{"formula": "HfTiSe4", "sg": "C2/m", "case": "sheet, 1 layer", "xc": "LDA", "workfunction [eV]": 5.52}